Crystal & System & Functional & Remark & Result \\
\hline
bare Cu(100) & band of the antisymmetric Cu-N stretch of N bonded to two C and two Cu (mixed with the skeletal bend at N bonded to two C and two Cu; one mode per cell) at the reacting site after the step SiMe3(NMe2) → SiMe3* + NMe2*, 1.0 nm² cell & rev-vdW-DF2 & not checked against measurements; the product may have lower forms & infrared intensity I$_⊥$ (per cell, field perpendicular to the surface plane) 0.0 km/mol \\
β-Si$_3$N$_4$(0001) with 6.0 NH$_2$/nm² and 6.0 NH/nm² & band of the wag of NH2 bonded to Hf and Si (the lower in wavenumber of 2 such; one mode per cell) at the reacting site after the step N-H* + N-HfCl3* → (N)2HfCl2* + HCl (earlier: HfCl4 binds at N-H and loses Cl as HCl), 1.5 nm² per periodic cell & DFT-PBEsol & not checked against measurements; another conformer than in r2SCAN+rVV10; the product may have lower forms; less sure, as it couples to atoms that were held; rough, from few k-points & infrared intensity per cell, sum of the two in-plane polarizations 100 km/mol \\
uncovered GaN(10$\bar{1}$0) & band of the antisymmetric C-H stretch of CH3 bonded to N (the highest in wavenumber of 3 such; 2 modes per cell) at the reacting site after the step Hf(NMe2)4 → Hf(NMe2)3* + NMe2*, 1.0 nm² per periodic cell & DFT-PBEsol & not checked against measurements; the product may have lower forms; rough, from few k-points & infrared intensity per cell, sum of the two in-plane polarizations 33 km/mol \\
HfO$_2$($\bar{1}$11) (monoclinic, hydroxylated, terminal OH 2.3/nm², bridging OH 2.3/nm²) & band of the bend of CH bonded to two C and Hf (mixed with the bend of OH bonded to two Hf; the 6th highest in wavenumber of 6 such; 7 modes per cell) at the reacting site after the step O-H* + HfCp2Cl2 → O-Hf(C5H5)2Cl* + HCl, 1.3 nm² per periodic cell & DFT-PBEsol & not checked against measurements; the product may have lower forms & infrared intensity I$_⊥$ (per cell, field perpendicular to the surface plane) 92 km/mol \\
a-InGaZnO$_4$ surface at a coverage of 6.9 OH/nm² & band of the Ga-O stretch of O bonded to Ga and Si (mixed with the antisymmetric Si-O stretch of O bonded to Ga and Si; the higher in wavenumber of 2 such; one mode per cell) at the reacting site after the step O-H* + O-SiMe2(NMe2)* → (O)2SiMe2* + HNMe2 (earlier: SiMe2(NMe2)2 binds at O-H and loses NMe2 as HNMe2), 1.2 nm² per periodic cell & DFT-PBEsol & not checked against measurements; one small patch, and a learned potential made the glass; the product may have lower forms & infrared intensity I$_⊥$ (per cell, field perpendicular to the surface plane) 3.4 km/mol \\
hydroxylated α-Al$_2$O$_3$(0001) slab bearing 15.3 bridging OH per square nanometer of surface & band of the bend of OH bonded to three Al (the higher in wavenumber of 2 such; one mode per cell) at the reacting site after the step O-SiMe3* + AlMe3 → O-AlMe2* + SiMe4 (earlier: SiMe3(NMe2) binds at O-H and loses NMe2 as HNMe2), 1.4 nm² per periodic cell & rev-vdW-DF2 & not checked against measurements; the product may have lower forms & infrared intensity I$_⊥$ (per cell, field perpendicular to the surface plane) 27 km/mol \\
α-cristobalite SiO$_2$(101) slab bearing 4.9 single silanols (≡Si-OH) per square nanometer of surface & band of the bend of OH bonded to Hf and Si (mixed with the Si-O stretch of OH bonded to Si; bend of OH bonded to Si; 2 modes per cell) at the reacting site before the step Hf-O-H* + Zr(NMe2)4 → Hf-O-Zr(NMe2)3* + HNMe2 (earlier: HfCl4 binds at O-H and loses Cl as HCl, then H2O replaces the grafted group's Cl with OH, releasing HCl (three times)), 1.6 nm² per periodic cell & DFT-PBEsol & not checked against measurements; rough, from few k-points & infrared intensity per cell, sum of the two in-plane polarizations 430 km/mol \\
Ir(111)-(2×2)-O (fcc hollow, 1/4 ML) & band of the rock of CH3 bonded to Pt (mixed with the bend of CH bonded to two C and Pt; 6 modes per cell) at the reacting site after the step Pt(MeCp)Me3 → C9H15Pt* + H* (Pt(MeCp)Me3 dissociates at a C-H bond of the ring's methyl), 1.0 nm² per periodic cell & r2SCAN+rVV10 & not checked against measurements; the product may have lower forms & infrared intensity I$_⊥$ (per cell, field perpendicular to the surface plane) 11 km/mol \\
pristine Mo(110) & band of the in-plane vibration of H bonded to three Mo (mixed with the up-and-down vibration of H bonded to three Mo; 2 modes per cell) at the reacting site after the step OMe* → H2C=O* + H* (earlier: OMe is adsorbed alone), 1.1 nm² per periodic cell & DFT-PBEsol & not checked against measurements; the product may have lower forms & infrared intensity I$_⊥$ (per cell, field perpendicular to the surface plane) 0.4 km/mol \\
a-Si$_2$N$_2$O surface (1.7 NH$_2$ nm⁻², 3.4 OH nm⁻², 3.4 NH nm⁻²) & band of the antisymmetric Si-N stretch of NH bonded to two Si (mixed with the Si-N stretch of NH2 bonded to Si; 3 modes per cell), 1.2 nm² per periodic cell & r2SCAN+rVV10 & not checked against measurements; one small patch, and a learned potential made the glass & infrared intensity I$_⊥$ (per cell, field perpendicular to the surface plane) 66 km/mol \\
pristine W(110) & band of the in-plane vibration of H bonded to three W (the lower in wavenumber of 2 such; one mode per cell) at the reacting site after the step EtSH → SEt* + H* (EtSH dissociates at a bond to H), 1.1 nm² per periodic cell & rev-vdW-DF2 & not checked against measurements; the product may have lower forms & infrared intensity I$_⊥$ (per cell, field perpendicular to the surface plane) 0.1 km/mol \\
pristine Pt(111) & band of the antisymmetric Pt-O stretch of O bonded to three Pt (2 modes per cell) at the reacting site after the step RuO4 → RuO3* + O*, 1.1 nm² per periodic cell & r2SCAN+rVV10 & not checked against measurements; the product may have lower forms & infrared intensity I$_⊥$ (per cell, field perpendicular to the surface plane) 0.0 km/mol \\
pristine Co(0001) & band of the bend of NH bonded to C and two Co (mixed with the bend of CH bonded to two C; C-C stretch of CH bonded to two C; the 2nd highest in wavenumber of 3 such; one mode per cell) at the reacting site after the step aniline → NHPh* + H* (aniline dissociates at a bond to H), 0.8 nm² per periodic cell & rev-vdW-DF2 & not checked against measurements; the product may have lower forms & infrared intensity I$_⊥$ (per cell, field perpendicular to the surface plane) 1.8 km/mol \\
AlN(10-10), with one NH2 on each top Al and one H on each top N & band of the antisymmetric N-H stretch of weakly hydrogen-bonded NH2 bonded to Hf (one mode per cell) at the reacting site before the step N-H* + N-Hf(NH2)3* → (N)2Hf(NH2)2* + NH3 (earlier: HfCl4 binds at N-H and loses Cl as HCl, then NH3 replaces the grafted group's Cl with NH2, releasing HCl (three times)), 0.9 nm² cell & rev-vdW-DF2 & not checked against measurements & infrared intensity I$_⊥$ (per cell, field perpendicular to the surface plane) 3.7 km/mol \\
H-passivated Si(100)-2×1 surface made up of H–Si–Si–H dimers & band of the C-H stretch of CH bonded to two C and Ru (4 modes per cell) at the reacting site after the step Si-H* + Ru(EtCp)(dmpd) → Si-Ru(EtCp)* + Hdmpd (dmpd = 2,4-dimethylpentadienyl), 1.2 nm² per periodic cell & DFT-PBEsol & not checked against measurements; the product may have lower forms & infrared intensity I$_⊥$ (per cell, field perpendicular to the surface plane) 1.2 km/mol \\
pristine Ru(0001) & band of the rock of CH3 bonded to N (mixed with the antisymmetric deformation of CH3 bonded to N; the highest in wavenumber of 4 such; 4 modes per cell) at the reacting site after the step Hf(NMe2)4 → Hf(NMe2)3* + NMe2*, 1.0 nm² per periodic cell & r2SCAN+rVV10 & not checked against measurements; the product may have lower forms & infrared intensity I$_⊥$ (per cell, field perpendicular to the surface plane) 12 km/mol \\
Ge(111) slab with a single H atom adsorbed on every top-layer atom & band of the rock of CH3 bonded to Si (mixed with the antisymmetric Si-C stretch of CH3 bonded to Si; the 2nd highest in wavenumber of 3 such; 2 modes per cell) at the reacting site after the step Ge-H* + SiMe3(NMe2) → Ge-SiMe3* + HNMe2, 1.2 nm² per periodic cell & DFT-PBEsol & not checked against measurements; the product may have lower forms & infrared intensity I$_⊥$ (per cell, field perpendicular to the surface plane) 0.0 km/mol \\
bare Rh(111) & band of the rock of NH2 bonded to N and Rh (mixed with the twist of NH2 bonded to N and Rh; bend of NH bonded to N and two Rh; one mode per cell) at the reacting site after the step N2H4 → NHNH2* + H* (N2H4 dissociates at a bond to H), 1.0 nm² cell & DFT-PBEsol & not checked against measurements; the product may have lower forms & infrared intensity I$_⊥$ (per cell, field perpendicular to the surface plane) 0.0 km/mol \\
hydroxylated (0001) surface of hexagonal La$_2$O$_3$ with 10.0 OH groups per square nanometer & band of the Hf-O stretch of O bonded to Hf and three La (mixed with the La-O stretch of O bonded to Hf and three La; one mode per cell) at the reacting site before the step O-HfCl3* + H2O → O-HfCl2(OH)* + HCl (earlier: HfCl4 binds at O-H and loses Cl as HCl), 1.2 nm² per periodic cell & DFT-PBEsol & not checked against measurements; one of several forms of this termination; rough, from few k-points & infrared intensity per cell, sum of the two in-plane polarizations 30 km/mol \\
bare wurtzite ZnO(10$\bar{1}$0) & band of the Mo-O stretch of O bonded to Mo (one mode per cell) at the reacting site after the step MoO2Cl2 → MoO2Cl* + Cl*, 1.3 nm² per periodic cell & DFT-PBEsol & not checked against measurements; the product may have lower forms & infrared intensity I$_⊥$ (per cell, field perpendicular to the surface plane) 51 km/mol \\
4H-SiC(0001), with one OH on each top Si atom & band of the bend of OH bonded to Mo and Si (the higher in wavenumber of 2 such; one mode per cell) at the reacting site after the step O-H* + MoO2Cl2 → O-MoO2Cl* + HCl, 1.0 nm² cell & r2SCAN+rVV10 & not checked against measurements; an idealized termination; the product may have lower forms & infrared intensity I$_⊥$ (per cell, field perpendicular to the surface plane) 260 km/mol \\